Computed values

Ba2 Co1 Cu2 Ho1 O7 (#47) | r²SCAN+U (remark: 4f moments left out) | largest atomic moment: 1.73 μB | magnetisation: 0.00 T | lead of parallel spins over the best other order: -19 meV per magnetic atom
Co4 Si1 (#2) | r²SCAN | largest atomic moment: 1.76 μB | magnetisation: 1.35 T | size of the spin polarisation at Fermi level: 56 % | lead of parallel spins over the best other order: 46 meV per magnetic atom
Cs2NiO2 (I4/mmm) | r²SCAN+U | largest atomic moment: 1.34 μB | magnetisation: 0.00 T | lead of parallel spins over the best other order: -3 meV per magnetic atom
Rh2 Sc3 Y2 (#12) | r²SCAN (remark: the magnetic order is undecided) | largest atomic moment: 0.09 μB | magnetisation: 0.06 T | size of the spin polarisation at Fermi level: 25 %
B1 Co1 Ta1 (#189) | r²SCAN | largest atomic moment: 1.14 μB | magnetisation: 0.00 T | size of the spin polarisation at Fermi level: 0.00 % | lead of parallel spins over the best other order: -50 meV per magnetic atom
Ge2 Li3 Ni4 (#164) | r²SCAN (remark: the magnetic order is undecided) | largest atomic moment: 0.16 μB | magnetisation: 0.05 T | size of the spin polarisation at Fermi level: 14 % | lead of parallel spins over the best other order: 2 meV per magnetic atom
Co1 Ni2 Ti1 (#38) | r²SCAN | largest atomic moment: 1.23 μB | magnetisation: 0.23 T | size of the spin polarisation at Fermi level: 74 % | lead of parallel spins over the best other order: 24 meV per magnetic atom
B6 Cr2 La1 (#71) | r²SCAN | largest atomic moment: 1.23 μB | magnetisation: 0.00 T | size of the spin polarisation at Fermi level: 0.00 %
Fe5 Ga2 Si1 (#12) | r²SCAN | largest atomic moment: 2.77 μB | magnetisation: 1.50 T | size of the spin polarisation at Fermi level: 38 %
Ba₃Mn₂O₈ (barium manganate(V)) (#166) | r²SCAN+U | largest atomic moment: 1.53 μB | magnetisation: 0.00 T | lead of parallel spins over the best other order: -2 meV per magnetic atom
Al7 Cu1 F48 Sc8 (#2) | r²SCAN (remark: the magnetic order is undecided) | largest atomic moment: 1.27 μB | magnetisation: 0.03 T | lead of parallel spins over the best other order: 0.0 meV per magnetic atom
Al4 Ni2 Sc3 (#63) | r²SCAN (remark: the magnetic order is undecided) | largest atomic moment: 0.11 μB | magnetisation: 0.02 T | size of the spin polarisation at Fermi level: 14 % | lead of parallel spins over the best other order: 2 meV per magnetic atom